Crystal & Case & Method & Remark & (-1/-3) charge transition level above the VBM of amorphous HfO$_{2}$ [eV] \\
\hline
Ta_Hf defect near the interface between amorphous HfO$_{2}$ and the amorphous SiO$_{2}$ beneath it & interface 2, depth 0.1 Å into a-HfO$_{2}$, 7 oxygen neighbors & HISS & one site in one model; includes a wider rearrangement of the stack; not converged with the cell's size; the same calculation in HSE06 missed its lab check & 5.29 \\